When a (001) slab of β-tellurium dioxide [Pbca, orthorhombic] (top layer O, then Te, from the bulk band edges) is calculated with r2SCAN+rVV10, the electron affinity is 3.43 eV. We ran r2SCAN on a (112) slab of Mg5SeS4 [I4/mmm, tetragonal] (top layer MgS, then MgS, MgS and MgS, from the bulk band edges) and found that its electron affinity is 2.35 eV.